Calculated properties

| Crystal | Symmetry | Method | Computed band gap [eV] |
|---|---|---|---|
| Cl3 Mg3 Sb1 | Pm-3m, no. 221 | r²SCAN+rVV10 | 2.32 |
| Ba1 F1 Sb1 Zn1 | P4/nmm, no. 129 | r²SCAN+rVV10 | 0.00 |
| Ce1 Li2 S3 | Cmmm, no. 65 | HSE06 | 1.93 |
| Hf2 Zn1 | I4/mmm, no. 139 | r²SCAN | 0.00 |
| As1 O6 Sc1 Sr2 | R-3, no. 148 | PBEsol | 3.38 |
| Hg2SCN | C2/m | optB88-vdW | 0.60 |
| Mg1 P4 Sr1 Zn4 | P2/m, no. 10 | r²SCAN | 0.75 |
| As1 Ni1 Sb1 | Cc, no. 9 | HSE06 | 0.78 |
| TiNiB | Cmcm | r²SCAN | 0.00 |
| Al2 O5 Sr3 Te1 | P213, no. 198 | HSE06 | 3.37 |
| Cs1 P1 S4 Zn1 | I222, no. 23 | HSE06 | 3.90 |
| B1 Be1 Cu5 F16 Li1 | P-1, no. 2 | HSE06 | 4.55 |